DFT results

formula & symmetry & system & theory & remark & E_f [eV per atom] \\
\hline
SrPtIn & Pnma & - & vdW-DF-cx & - & -0.8 \\
SrTa2V2O11 & Cm & - & hybrid DFT (HSE06) & - & -2.9 \\
ZrInAl2 & P4/mmm & - & DFT-LDA & - & -0.4 \\
TaWZrS6 & Cm & - & rev-vdW-DF2 & - & -1.2 \\
Sc3CuPd & P2/m & - & optB88-vdW & doubtful: it includes the strain energy of another functional's geometry & -0.4 \\
SrTa2As2O11 & Cm & - & DFT (PBEsol) & - & -2.3 \\
RbNaRhF6 & P312 & - & DFT-LDA & - & -2.4 \\
Zr6CrAs2 & P-62m & - & hybrid DFT (HSE06) & doubtful: it includes the strain energy of another functional's geometry & -0.6 \\
Zr4RhCo3 & P4/mmm & - & MACE-MPA-0 (machine-learned potential) & - & -0.4 \\
Mo2As2P & Cm & - & DFT (PBEsol) & - & -0.4 \\
MgLuCu2 & P4/mmm & - & r²SCAN-L & doubtful: it includes the strain energy of another functional's geometry & -0.1 \\
IrCo2Ni & I4/mmm & - & RPA@PBEsol & doubtful: it includes the strain energy of another functional's geometry & 0.1 \\
Ta2Nb2MoP5 & P-6m2 & P-6m2 order with 20% unlike pairs & DFT (r2SCAN) & - & -1.0 \\
Zn2NF & I4_1/amd & - & hybrid DFT (HSE06) & doubtful: it includes the strain energy of another functional's geometry & -0.9 \\
Sc4TeS2 & Cmcm & - & DFT (PBEsol) & - & -1.5 \\
C8H18N2Te4 & C2/m & - & rVV10 & - & 0.0 \\